Computed values

According to LAK, TiPtAl (space group P63/mmc) has a density of states within about 0.2 eV of the Fermi level of 0.670 states/eV per atom.
At the WC level, CuHf (space group Pm-3m, #221) shows a density of states within about 0.2 eV of the Fermi level of 1.455 states/eV per atom and a mean Fermi velocity of 2.632 10⁵ m/s.
According to r2SCAN+SOC, Lu<sub>4</sub>ZrAg<sub>5</sub> (space group P4/mmm, #123) (+1.8% shear, axes [001] and [110]) has a density of states within about 0.2 eV of the Fermi level of 0.755 states/eV per atom.
At the TM level, Rh3Ni2Cu (space group P3m1) shows a density of states within about 0.2 eV of the Fermi level of 1.389 states/eV per atom, a spin polarisation near the Fermi level of -19.27 % and a largest spin moment on one atom of 0.805 μB.
At the r2SCAN level, CrMo4Ni (space group P3m1) (remark: doubtful: the run may have ended in a false, metastable or unconverged electronic or spin state) shows a density of states within about 0.2 eV of the Fermi level of 1.090 states/eV per atom and a largest spin moment on one atom of 0.001 μB.
At the AM05 level, TaNi<sub>7</sub> (space group I4/mmm, #139) shows a density of states within about 0.2 eV of the Fermi level of 1.268 states/eV per atom.
At the rVV10 level, LaCoGe (space group P4/nmm) (-2.25% biaxial strain in the (001) plane) shows a density of states within about 0.2 eV of the Fermi level of 0.618 states/eV per atom, a spin polarisation near the Fermi level of 36.05 %, a largest spin moment on one atom of 0.436 μB and a mean in-plane stress, positive in tension of -2.776 GPa.
According to optPBE-vdW, V<sub>5</sub>Pd (space group C2/m, #12) (-2.25% biaxial (001) strain at constant perpendicular cell length) has a density of states within about 0.2 eV of the Fermi level of 0.908 states/eV per atom.